Crystal, Symmetry, Functional, Average volume per atom [Å³ per atom]
Nb3Ni4B7, "Cmcm, no. 63", DFT (PBE), 9